{"compound": "H₂Zn₄AsPO₁₀", "space_group": "P1", "method": "MACE-MPA-0 (machine-learned potential)", "B_0 [GPa]": 55}
{"compound": "NaH3SO5", "space_group": "Cc", "method": "MACE-MPA-0 (machine-learned potential)", "B_0 [GPa]": 22}
{"compound": "Hf3S4Se2", "space_group": "C2/m", "method": "PET-OMAD-S+D3(BJ) (machine-learned potential)", "B_0 [GPa]": 45}
{"compound": "CoMg₃ZnO₅", "space_group": "Imm2", "method": "MACE-MPA-0 (machine-learned potential)", "B_0 [GPa]": 151}
{"compound": "Se₂SiO₆", "space_group": "P2₁/c", "method": "DFT (LDA)", "B_0 [GPa]": 51}
{"compound": "YScInN₃", "space_group": "Pmmm", "method": "DFT (PBEsol)", "B_0 [GPa]": 183}
{"compound": "Ta₃Nb₂C₅", "space_group": "Immm", "method": "PET-OMat-S (machine-learned potential)", "B_0 [GPa]": 305}
{"compound": "CdMg2ZnSe4", "space_group": "P-42m", "method": "DFT (PBE)", "B_0 [GPa]": 48}
{"compound": "ScInN2", "space_group": "I41/amd", "method": "DFT (PBEsol)", "B_0 [GPa]": 194}
{"compound": "K₅NaAu₂O₂", "space_group": "I4/mmm", "method": "DFT (PBEsol)", "B_0 [GPa]": 23}
{"compound": "FeCu", "space_group": "P4/mmm", "method": "EAM (force field)", "B_0 [GPa]": 122}
{"compound": "Hf4Zr2CN5", "space_group": "Cm", "method": "PET-OMat-S (machine-learned potential)", "B_0 [GPa]": 242}
{"compound": "HgCdTe₂", "space_group": "I4̄2d", "method": "MACE-MPA-0 (machine-learned potential)", "B_0 [GPa]": 35}
{"compound": "Li₂GaPTe", "space_group": "P4/mmm", "method": "SevenNet-0 (machine-learned potential)", "B_0 [GPa]": 42}
{"compound": "CoCu", "space_group": "P3̄m1", "method": "MACE-MPA-0 (machine-learned potential)", "B_0 [GPa]": 159}
{"compound": "BiSbSe2S", "space_group": "R3m", "method": "PBE+D3(BJ)", "B_0 [GPa]": 38}
{"compound": "Pt₃ZnNi₂", "space_group": "C2/m", "method": "MACE-MPA-0 (machine-learned potential)", "B_0 [GPa]": 201}
{"compound": "BaCoMnGe2", "space_group": "Fdd2", "method": "SevenNet-0 (machine-learned potential)", "B_0 [GPa]": 55}
{"compound": "Hf2SnSiO8", "space_group": "I-4m2", "method": "DFT (PBE)", "B_0 [GPa]": 197}
{"compound": "TiMo₂WGe₈", "space_group": "Pm", "method": "PET-MAD-S 1.6 (machine-learned potential)", "B_0 [GPa]": 145}
{"compound": "SrLaSi4", "space_group": "P2/c", "method": "MACE-MPA-0 (machine-learned potential)", "B_0 [GPa]": 68}
{"compound": "MgAg", "space_group": "R3̄m", "method": "DFT (PBEsol)", "B_0 [GPa]": 70, "experiment": "MgAg (beta', Pm-3m): bulk modulus 68.6 GPa (single crystal, 77 K, from single-crystal elastic constants)"}
{"compound": "HfSnGe₂O₈", "space_group": "C222", "method": "MACE-MPA-0 (machine-learned potential)", "B_0 [GPa]": 154}
{"compound": "Hg4Se3S", "space_group": "P-43m", "method": "DFT (LDA)", "B_0 [GPa]": 60}